With strained cells' stresses (r²SCAN+rVV10), we obtain for ZnSc2Se4 spinel (temperature: 300, carriers: electrons, doping: 19) a longitudinal elastic constant c_l (input to AMSET) of 110 GPa.
With strained cells' stresses (r²SCAN+D4), we obtain for AlGeTe (R-3m) (temperature: 300, carriers: holes, doping: 19) a longitudinal elastic constant c_l (input to AMSET) of 56 GPa.
With r²SCAN, we obtain for 2H-CuAlO2 (P63/mmc) (temperature: 300, carriers: electrons, doping: 19) a longitudinal elastic constant c_l (input to AMSET) of 307 GPa.